When an In atom (bonded to 6 O; 3.84 Å from the defect) at an O vacancy (charge 0; the missing O was bonded to 1 In and 2 Ga; nearest metals Ga at 1.6 Å, Ga at 1.9 Å, In at 2.0 Å, Ga at 3.2 Å and In at 3.2 Å) in amorphous In-Ga oxide (In:Ga = 3:1) is calculated with r2SCAN (remark: not checked against measurements; a learned potential made the glass; with the core hole its sign may differ), the initial-state In 1s core-level binding energy shift relative to the In average in the defect-free film is -0.08 eV and the In 1s binding energy shift in the initial-state approximation, relative to the same atom without the defect is -0.05 eV.
We ran transition-state theory on PBEsol on a single Ru adatom at a B step (with a triangular microfacet) of Ru(0001), with Si in every third edge site (remark: the same calculation in r2SCAN+rVV10 missed its lab check on barriers; functionals disagree on its spin; the added element's arrangement is assumed) and found that its downhill hop rate across the step edge, per path, 25 °C is 0.027 s⁻¹, its downhill hop rate across the step edge, per path, 100 °C is 17 s⁻¹, its downhill hop rate across the step edge, per path, 250 °C is 25000 s⁻¹ and its downhill hop rate across the step edge, per path, 400 °C is 1.5e+06 s⁻¹.
We ran HISS on H interstitial near the amorphous HfO2/amorphous In3GaZn2O8 interface (0.1 Å into the amorphous HfO2 from interface 2, bonded to 1 O at charge +1, bonded to 1 Hf + 1 In at charge -1) (remark: one site in one model; its depth differs with its charge; the same calculation in HSE06 missed its lab check) and found that its defect effective U parameter centered on charge state 0 is -4.25 eV.
We ran r²SCAN+rVV10 on rev-vdW-DF2 geometries on an ordered monolayer of the thiol C2H6S (R-SH → RS* + ½ H2, R = ethyl) on bare W(110) (4.72 molecules per nm², 1 per cell) (remark: not checked against measurements) and found that its per-molecule reaction energy ΔE_r (from the uncoated surface and gaseous reactant, ΔE_r < 0 favorable) is -2.68 eV and its work function of the unfunctionalized surface is 5.02 eV.
When (1-ethyl-1,4-cyclohexadiene)(ethylbenzene)ruthenium adsorbed on bare Pt(111) (1.07 nm² cell, gas at 10 Pa) is calculated with transition-state theory on r²SCAN+rVV10 (remark: crowded by its periodic images; its electronic state is in doubt; the adsorbed molecule has a nearly broken bond), the log10 of the equilibrium fractional coverage by the intact molecule at 250 °C, ignoring reactions is 0.0.
We ran HSE06 on a germanium substitutional on zirconium in monoclinic zirconium oxide in P2_1/c, no. 14 (net spin 1 μB at charge +1 and 0 μB at charge 0) (remark: from an extrapolated curve; such values missed their lab check) and found that its lattice relaxation energy in charge state +1, starting from the relaxed structure of charge state 0 is 1.02 eV and its S_HR in charge state +1, from the geometry of charge state 0 is 25.
When Si on Zn's site in wurtzite ZnO in P63mc (charge +2) is calculated with HSE06, the Si-O bond length (4 nearest O atoms) is 1.67 angstrom and the force constant k of the Si–O stretch (4 nearest O atoms) is 18.3 eV/Å².
We ran r²SCAN+rVV10 on a substrate-free Hf0.5Zr0.5O2 film with a thickness of 4 cation layers, cut parallel to the (010) plane of the polar Pca21 crystal (polar axis c, Hf and Zr in alternate planes, with 2 × (O replaced by 2 F) on each face per 27 Å² cell) (remark: the same calculation in HSE06 missed its lab check; it may have no barrier to the lower form; only metastable; the k-mesh can miss a band edge) and found that its ionisation energy from the bulk band edge (face with the higher vacuum level) is 9.96 eV and its ionization energy from the bulk VBM at the surface with the lower vacuum level is 7.87 eV.
When BaPdAs in P-6m2 (r2SCAN structure) is calculated with r²SCAN + Boltzmann transport with a constant mean free path (remark: not checked against measurements; without dispersion, so weakly bound layers or chains may lie too far apart), the Δρ_⊥/ρ_0 (orbital, averaged over three axes, Bλ = 100 T·nm) is 0.19 %, the Δρ_⊥/ρ_0 (orbital, averaged over three axes, Bλ = 1000 T·nm) is 13 %, the three-axis-averaged longitudinal orbital magnetoresistance at Bλ = 100 T·nm is 0.091 % and the three-axis-averaged longitudinal orbital magnetoresistance at Bλ = 1000 T·nm is 2.9 %.
We ran HSE06 on r²SCAN geometries on an In atom (neighbours O at 2.14, 2.14, 2.15, 2.18 and 2.24 Å; nearest metal Zn at 3.08 Å; 2.29 Å from the defect) at an O vacancy (charge +1; the missing O was bonded to 2 In, 1 Ga and 1 Zn; nearest metals Ga at 1.9 Å, Zn at 2.0 Å, In at 2.2 Å, In at 2.3 Å and In at 3.7 Å) in InGaZnO4 (amorphous, quench rate = 270 K/ps) (remark: a learned potential made the glass; it may ionize in a larger cell; this form is never the stable one in HSE06) and found that its s-like net spin within the atom's PAW radius is 0.031 electrons, its p-orbital spin population in the atom's PAW sphere is 0.009 electrons and its on-site d spin population (PAW sphere) is 0.003 electrons.
When H⁻ production by DEA to gas-phase GaH3(C2H4) with GaH2(C2H4) as the neutral fragment is calculated with ωB97M-V//ωB97X-D3(BJ) (remark: not checked against measurements), the reaction threshold energy from thermochemistry at 0 K is 2.23 eV.
We ran rev-vdW-DF2 on SiH3Br* → SiH3* + Br* on the Si-terminated tetragonal MoSi2(112) surface and found that its r(Si···Br) of the scissile bond in the transition structure is 2.43 angstrom, its ν‡ (magnitude of the imaginary frequency, fixed slab) is 139 cm⁻¹, its net charge on the adsorbate at the saddle point (Bader partitioning) is -0.10 e and its ZPE correction to E_a,fwd is -0.03 eV.
We ran optB88-vdW//rev-vdW-DF2 on the surface reaction Ru(CH3C(CH2)C(CH2)CH2)(ads) → Ru(ads) + CH3C(CH2)C(CH2)CH2(ads) on RuAl(100) (Al termination) (remark: this method puts whole depositions too far uphill) and found that its reaction energy with each species adsorbed separately is 0.48 eV.
We ran r²SCAN+rVV10 on a C atom (bonded to 3 H and Si; one of 3 alike) of intact adsorbed SiMe3(NMe2) on uncovered (111) face of copper (coverage 1.14 per nm²) and found that its smallest bonded C–H distance is 1.09 angstrom, its max. C-H bond distance is 1.10 angstrom, its C-Si bond distance is 1.86 angstrom and its height h above the top non-H atom of the adsorbate-free slab is 3.1 angstrom.
We ran detailed balance with unit sticking on optB88-vdW//rev-vdW-DF2 on adsorbed PF3 on Al/Ir-terminated IrAl(110) (remark: the same calculation in rev-vdW-DF2 missed its lab check on binding energies) and found that its desorption rate constant at 200 °C, log10(k/s⁻¹) is -2.8, its desorption rate constant at 300 °C, log10(k/s⁻¹) is 0.6 and its desorption rate constant at 400 °C, log10(k/s⁻¹) is 2.9.
We ran rev-vdW-DF2 on r²SCAN+rVV10 geometries on one Li atom on unsupported monolayer h-BN with a four-atom pore (one B and its three neighbours missing) (remark: the same calculation in r2SCAN+rVV10 missed its lab check) and found that its E_ads at the most favorable site, referenced to the isolated atom, positive for binding is 1.28 eV and its energy relative to an adatom on the pristine sheet at its deepest site is -1.10 eV.
We ran rev-vdW-DF2 on an ordered monolayer of the amine C8H19N (R-NH2 → RNH2*, R = octyl) on bare Co(0001) (5.44 molecules per nm², 2 per cell) and found that its N_gauche in the tails is 0 per cell, its average number of bonds between adsorbate and surface, N_b is 1 per molecule and its bond length ⟨r(N_mol–Co_surf)⟩ is 2.14 angstrom.
We ran RPBE + Boltzmann transport on δ′-Al3Li in Pm-3m, no. 221 (remark: the same calculation in r2SCAN missed its lab check) and found that its EMFP at 295 K (ρλ product / phonon-limited resistivity) is 16.2 nm and its current-weighted electron mean free path at 295 K is 17.2 nm.
When an O atom (neighbours Zn at 1.97 Å (which has 4 O), Zn at 1.99 Å (4 O), Zn at 2.01 Å (5 O), Zn at 2.02 Å (4 O)) in amorphous ternary oxide containing indium and zinc in a mole ratio of 1 to 3 (defect-free, quenched sample 3, 1 eV broadening, energy scale calibrated to ZnO's measured peak) is calculated with r²SCAN with a full core hole (remark: not checked against measurements; a learned potential made the glass), the O K-edge absorption intensity at the top of peak 1 of 4 (as a cross section) is 0.90 Mb, the σ_abs at O K-edge peak 2 of 4 is 0.98 Mb, the peak absorption cross section σ_peak at the oxygen K edge (3rd peak out of 4) is 0.57 Mb and the absolute height of the 4th of 4 oxygen K-edge XAS peaks is 0.39 Mb.
When wurtzite AlN with 16.7% In on the cation sublattice ((0001) film at -3% biaxial strain, one quasi-random Al40In8N48 cell) is calculated with r²SCAN+rVV10 (remark: this method missed its lab check), the thickness-mode electromechanical coupling coefficient kt² is 2.3 %.
When one Kr atom in amorphous phase of Si4O5N2 (at one cell's lowest site, centred 3.15 Å from the nearest atom of the undisturbed glass, closest contact Kr to O 3.20 Å) is calculated with PBE0-D3(BJ) on r²SCAN+rVV10 geometries (remark: not checked against measurements; a learned potential made the glass), the insertion energy (from the gas phase, negative when bound) is -0.27 eV.
We ran rev-vdW-DF2 on the reaction Ta(N(CH3)2)2(NH)* → Ta(N(CH3)2)(NH)* + N(CH3)2* on N-terminated ε-TaN(10-11) and found that its r(Ta···N) of the scissile bond in the transition structure is 3.48 angstrom, its ν‡ (magnitude of the imaginary frequency, fixed slab) is 78 cm⁻¹, its net charge on the adsorbate at the saddle point (Bader partitioning) is -0.68 e and its ZPE correction to E_a,fwd is -0.05 eV.
We ran ωB97X-D3(BJ) on gaseous SiH3(NEt2) (name: (diethylamino)silane) and found that its distance from the Si centre to the nearest ligand H atom is 1.487 angstrom, its longest Si–H distance from the central atom to a ligand is 1.497 angstrom, its distance between the silicon and nitrogen atoms is 1.717 angstrom, its smallest ∠(H–Si–H) is 107 deg, its maximum H-Si-H angle is 111 deg and its H-Si-N bond angle (min.) is 108 deg.
When the jump of one host Si atom into a neighboring Si vacancy in PtSi in Pnma (3.41 Å jump with fractional vector -0.5, 0, 0.33) is calculated with RPBE (remark: not checked against measurements; the crystal distorts easily, so it may depend on the cell), the migration barrier is 1.51 eV.
We ran r2SCAN on Cu at the Σ5 (001) twist grain boundary in fcc Ir (most stable site, one solute atom per 0.74 nm²) and found that its distance from the Cu solute to the nearest Ir atom is 2.75 angstrom, its Bader charge of the Cu solute is 0.40 e and its volume of the Voronoi polyhedron around the Cu solute is 15.9 Å^3.
We ran PBEsol on r²SCAN+rVV10 geometries on an orthorhombic (Pca2_1) Hf0.5Zr0.5O2(001) ferroelectric capacitor with Mo(110) electrodes at zero bias (8 cation planes thick, ordered alloy, bcc Mo strained to fit the film, abrupt single-domain model, polarization counted from cubic fluorite, with 1 O added for each outermost cation at its top interface, polarized away from the top interface) (remark: the same calculation in HSE06 missed its lab check) and found that its φ_Bn at the interface where P points from the electrode into the film is 1.62 eV, its electron barrier height for polarization directed toward the interface is 1.16 eV, its Φ_p (P pointing away from the interface) is 2.41 eV and its hole Schottky barrier height with polarization pointing toward the interface is 2.87 eV.
We ran rev-vdW-DF2 on a 5-layer stack of WS2 in AbA CaC AbA BaB AbA stacking (sites lettered from the bottom, anions in capitals) (remark: not checked against measurements) and found that its change in average atomic-site electrostatic potential from layer 1 to layer 2 (numbered from the bottom up) is 68.5 mV, its change in average atomic-site electrostatic potential from layer 2 to layer 3 (numbered from the bottom up) is -60.8 mV, its change in average atomic-site electrostatic potential from layer 3 to layer 4 (numbered from the bottom up) is -0.8 mV and its change in average atomic-site electrostatic potential from layer 4 to layer 5 (numbered from the bottom up) is -8.1 mV.
When acetone adsorbed on amorphous HfO2 with 6.7 OH per nm² (coverage 0.84 per nm², intact) is calculated with r²SCAN+rVV10 (remark: one small patch, and a learned potential made the glass; a bond of the surface opens), the net atoms-in-molecules (Bader) charge on the adsorbate is -0.13 e and the adsorption-induced vacuum level shift is 0.15 eV.
When Zn single atom on pristine 1T-phase HfS2 monolayer, free-standing (where it lands, in a periodic sheet of 48 atoms) is calculated with r²SCAN+rVV10, the energy of the highest occupied state referenced to the atom-side vacuum level is -5.91 eV and the E_LUMO − E_vac (atom side) is -5.09 eV.
We ran scalar-relativistic LDA on an isolated C⁰–Al⁰ atom pair (lowest electronic state found, head-on collision, by centre-of-mass energy) (remark: not checked against measurements) and found that its apsis of the collision at 1 eV is 1.370 angstrom, its apsis of the collision at 3 eV is 1.306 angstrom, its apsis of the collision at 10 eV is 1.157 angstrom, its apsis of the collision at 30 eV is 0.926 angstrom, its apsis of the collision at 100 eV is 0.652 angstrom and its apsis of the collision at 300 eV is 0.456 angstrom.
We ran r²SCAN with a full core hole on an O atom (neighbours Zn at 2.02 Å (which has 3 O), Zn at 2.03 Å (5 O), In at 2.06 Å (5 O), In at 2.15 Å (5 O); 2.67 Å from the defect) at an O vacancy (charge 0; the missing O was bonded to 3 In and 1 Zn; nearest metals Zn at 1.8 Å, In at 2.0 Å, In at 2.5 Å, In at 2.7 Å and Zn at 2.8 Å) in amorphous In-Zn oxide (In:Zn = 1:1) (remark: such values missed their lab check; a learned potential made the glass) and found that its change in oxygen K-edge X-ray absorption onset energy from that of the same atom without the defect is -0.39 eV and its E_centroid(with defect) − E_centroid(without defect) for the same atom's O K-edge absorption is 0.00 eV.
We ran ωB97M-V/SMD//B3LYP-D4 on the reaction CH3C(O)OOH + Si(GeH3)4 → CH3COOH + Si(GeH3)3(OGeH3) in aqueous solution (undissociated molecules at 1 mol/L in pure water, no explicit solvent) (remark: checked against only a few measurements) and found that its Gibbs free energy change for the reaction at 25 °C is -402.5 kJ/mol and its reaction electronic energy is -405.4 kJ/mol.